Simulation summary

Crystal & Space group & Case & Theory & Remark & Result \\
\hline
diffusion of the pair of substitutional Ta and a vacancy on Al sites in bulk θ-CuAl2 & - & - & r²SCAN & not checked against measurements & migration barrier 1.65 eV \\
orthorhombic NiSi (nickel silicide) & Pnma & diffusion of interstitial Cr, lattice parameters b < a < c & optB86b-vdW on r2SCAN geometries & not checked against measurements & migration barrier (within the (100) plane) 2.67 eV; upper bound on the migration barrier (in all three dimensions) 2.96 eV; solution energy at the highest saddle (against bulk Cr) 4.47 eV; energy of the true interstitial above the lowest form, where it takes a host atom's site 1.51 eV; migration barrier as a true interstitial, never resting on a host atom's site 1.16 eV \\
cubic ZrC (zirconium carbide) & Fm-3m & diffusion of interstitial Au & RPBE on r2SCAN geometries & not checked against measurements & migration barrier (in all three dimensions) 3.18 eV; solution energy at the highest saddle (against bulk Au) 9.58 eV; energy of the true interstitial above the lowest form, where it takes a host atom's site 2.59 eV; migration barrier as a true interstitial, never resting on a host atom's site 0.59 eV \\
diffusion of the Mo vacancy along the coincidence interface of tetragonal MoSi2(110) with Ti-terminated TiN(111) & - & matched at 4:9 surface cells, rotated by 0.1°, TiN strained by 0.9% and 0.6% & GGA-PBEsol & the same calculation in r2SCAN missed its lab check; an idealized interface & migration barrier (along [-111]) 4.06 eV; migration barrier (in the plane, perpendicular to [-111]) 4.06 eV; migration barrier in the easiest direction minus the bulk's -1.56 eV; migration barrier in the easiest direction minus the bulk's, plus the segregation energy -3.35 eV \\
hexagonal HfB2 (hafnium boride) & P6/mmm & diffusion of interstitial Li & r²SCAN & not checked against measurements & migration barrier (within the (001) plane) 0.83 eV; migration barrier (in all three dimensions) 1.81 eV \\
MoC & P-6m2 & In migration by the vacancy mechanism, on C's site, paired with a vacancy of C & r²SCAN & not checked against measurements; an upper bound; activation energies built on it missed their lab check & migration barrier (within the (001) plane) 2.62 eV; upper bound on the migration barrier (in all three dimensions) 4.44 eV; top of the highest hop in which the guest moves (above the lowest guest-vacancy pair) 2.00 eV \\
hexagonal NbN (niobium nitride) & P-6m2 & La diffusion by exchange with a vacancy, replacing niobium, with a niobium-site vacancy as its partner & optB86b-vdW on r2SCAN geometries & not checked against measurements; activation energies built on it missed their lab check & migration barrier (within the (001) plane) 3.50 eV; upper bound on the migration barrier (in all three dimensions) 3.72 eV; top of the highest hop in which the guest moves (above the lowest guest-vacancy pair) 1.30 eV \\
hexagonal TiB2 (titanium boride) & P6/mmm & Hf diffusion by exchange with a vacancy, replacing titanium, with a titanium-site vacancy as its partner & PBEsol on r2SCAN geometries & not checked against measurements; activation energies built on it missed their lab check & migration barrier (within the (001) plane) 6.72 eV; upper bound on the migration barrier (in all three dimensions) 10.93 eV; top of the highest hop in which the guest moves (above the lowest guest-vacancy pair) 6.72 eV \\
diffusion of the pair of substitutional Cl and a vacancy on N sites along the Σ3 (111)[1-10] symmetric tilt grain boundary in rock-salt TiN & - & - & RPBE & not checked against measurements & migration barrier (along [1-10]) 2.88 eV; migration barrier (along [11-2]) 2.88 eV; migration barrier in the easiest direction minus the bulk's -0.44 eV; migration barrier in the easiest direction minus the bulk's, plus the segregation energy -0.87 eV \\
diffusion of the interstitial Cl along the Σ7 (21-30) twin boundary in WC-type TaN & - & - & RPBE & not checked against measurements; a path might leave an antisite behind & migration barrier (along [4-510]) 6.43 eV \\
diffusion of the pair of substitutional Zn and a vacancy on Ni sites in bulk CsCl-type NiAl & - & - & RPBE & not checked against measurements & migration barrier 2.41 eV \\